{"compound": "MoCoIrGe", "space_group": "F-43m", "method": "OFR2", "average DOS within approximately ±0.2 eV of the Fermi level [states/eV per atom]": 0.509, "mean magnitude of the group velocity on the Fermi surface [10⁵ m/s]": 2.948}
{"compound": "Au1 Cu1 Pd4 Sn4", "space_group": "Pm", "method": "BEEF-vdW", "average DOS within approximately ±0.2 eV of the Fermi level [states/eV per atom]": 0.368}
{"compound": "D03 trimanganese silicide", "system": "ε_biax = -0.5% in the (001) plane", "method": "MVS", "average DOS within approximately ±0.2 eV of the Fermi level [states/eV per atom]": 0.700, "mean magnitude of the group velocity on the Fermi surface [10⁵ m/s]": 1.786, "spin polarisation near the Fermi level [%]": 49.68, "maximum site-projected spin moment [μ_B]": 2.579, "lab value": "unstrained Mn3Si (DO3, Fm-3m): ordered moment 1.72 μB (for Mn, B site)"}
{"compound": "Ba2 Fe1 O6 Pb1", "space_group": "Fm-3m", "method": "PBEsol+U", "remark": "not the ground state", "average DOS within approximately ±0.2 eV of the Fermi level [states/eV per atom]": 0.156, "spin polarisation near the Fermi level [%]": 86.25, "maximum site-projected spin moment [μ_B]": 3.715}